Simulation summary

With r2SCAN shifted to the HSE06 gap, we obtain for NaYS2O8 (space group P21/m) an absorption threshold for vertical transitions at α = 1 μm⁻¹ of 7.55 eV, a calculated excess of the optical onset over the energy gap of 0.15 eV, an absorption threshold for vertical transitions at α = 10 μm⁻¹ of 7.73 eV, an α_dir(589 nm) of 0.00 per μm and a limiting efficiency of a 0.5-micrometre-thick solar cell based on the direct absorption spectrum of 0.0 %.